Simulation summary

YSc2InN4 in I4/mmm (-0.8% uniaxial strain along [110]) was studied in DFT-PBE, where its elastic strain energy equals 0.794 meV/atom and its axial stress under uniaxial loading (tensile positive) equals -2.356 GPa.